Simulation summary

| crystal | symmetry | method | Poisson's ratio (Hill) | longitudinal sound speed in the polycrystalline material [km/s] | v_t (polycrystal) [km/s] | Debye temperature Θ_D from the average sound velocity [K] |
|---|---|---|---|---|---|---|
| rocksalt rubidium hydride | Fm3̄m | LDA | 0.223 | 3.099 | 1.851 | 210.6 |
| Rb2CaZnF6 | Fm-3m | PBEsol | 0.297 | 5.008 | 2.692 | 358.9 |
| RbPN₂ | Fd3̄m | PBEsol | 0.230 | 8.491 | 5.026 | 702.3 |
| zincblende magnesium sulphide | - | r2SCAN | 0.342 | 6.582 | 3.224 | 381.4 |